HSE06 run on diamond-cubic Ge in Fd-3m, Bi on Ge's site next to C on Ge's site, at the measured lattice, charge 0, spin 1/2, about C3v symmetry, nucleus: Bi with 1 C at 2.56 Å and 3 Ge at 2.71 to 2.72 Å, part of the defect, 2.56 Å from the atom with the most spin (remark: the isotropic part lacks core polarization) finished: bismuth-209 hyperfine principal value, smallest by magnitude = 7664 MHz, second-largest-magnitude principal hyperfine constant of ²⁰⁹Bi = 7688 MHz, ²⁰⁹Bi hyperfine coupling, principal component largest in absolute value = 7688 MHz